First-principles data

Task: estimate the revTPSS result for tetragonal Al$_{3}$MgSr [No. 119].
Answer: mean atomic volume 23.2 Å³/atom

Q: What does DFT-PBEsol give for GeNbSi₃Ti [C2]?
A: The mean atomic volume is 14.5 Å³/atom.